DFT results

| Formula | Space group | Case | Functional | Remark | Electron affinity (EA) [eV] |
|---|---|---|---|---|---|
| RuBaO4 | P21/c, No. 14 | (011) surface, O termination above O and BaRu, from the bulk band edges | HSE06 | - | 3.79 |
| GaSr2AsSe5 | Cmc21, No. 36 | (010) surface, AsSe termination above Se, from the bulk band edges | r2SCAN+rVV10 | - | 4.47 |
| Mn2DyO5 | Pbam, No. 55 | (100) surface, O termination above O and Dy, from the bulk band edges | HSE06 | 4f levels left out | 3.42 |
| Ir2SrP2 | P3221, No. 154 | (0001) surface, a half layer of Ir termination above P, from the bulk band edges | HSE06 | - | 3.45 |